an YScPd(001) slab (Pnma) (4.2 Å thick film) was studied in DFT (PBEsol), where its work function equals 2.6 eV.
Within DFT-LDA, an YIr2O6(11-20) slab (P-31m) (10.4 Å thick film) (remark: not the ground state; doubtful) is found to have a work function of 5.7 eV.
Within DFT (PBEsol), an UPtSn(10-10) slab (P-62m) (6.3 Å thick film) is found to have a work function of 3.4 eV.
Within DFT-LDA, a MgRuGa(100) slab (Amm2) (14.7 Å thick film) is found to have a work function of 4.4 eV.
A slab cut parallel to the (001) plane of Pt3AgCu8 (t_film ≈ 13 Å, surface ∥ parent {111}_cubic) was studied in r2SCAN meta-GGA, where its work function equals 4.8 eV.
Within WC, a ScPd5Ag2(100) slab (I4/mmm) (6.0 Å thick film) is found to have a work function of 4.4 eV.
Within HISS, a LaAuAgGe2(100) slab (I-4m2) (6.5 Å thick film) is found to have a work function of 3.9 eV.
Within HISS, the (11-20) surface of PdNiAuIn2 (P3m1) (6.5 Å film) is found to have a work function of 4.5 eV.